Computed values

compound, theory, result
strained Al43Ga5N48:Si with ε = +1.5%, HSE (32% exact exchange) with Kumagai-Oba charge correction, (+/−) transition level depth -0.0190 eV; effective electron correlation energy U 0.148 eV; vertical (optical) ionisation energy 1.53 eV
O in Al48N48, "VASP (PBEsol, Makov-Payne)", (+/−) transition level depth 0.0798 eV; vertical (optical) ionisation energy 1.75 eV